Calculated properties

- amorphous Al2O3 with 7.2 OH per nm², reaction [C5H7O2]* + MoOCl4 → Cl* + [C5H7O2]MoOCl3* at a full inhibitor layer of acetylacetone (enol) (bound by Hacac + OH* → C5H7O2* + H2O; 3.6 per nm²), 1.11 nm² cell, gas at 10 Pa: transition-state theory on HSE06-D3(BJ)//r2SCAN+rVV10 (remark: not checked against measurements; a higher saddle may lie on the way; a product has no bond to the surface, and might desorb; an unconfirmed saddle; one patch of a glass that a learned potential made; the adsorbed precursor is ionized, so this holds only at about one per cell; the slab has a lower form; with estimated vibrations) log10 of the net rate per site in s⁻¹, ignoring competing reactions (250 °C) -22.5, log10 of the net rate per site in s⁻¹, ignoring competing reactions (400 °C) -17.6, log10 of the net rate per site in s⁻¹, ignoring competing reactions (550 °C) -14.4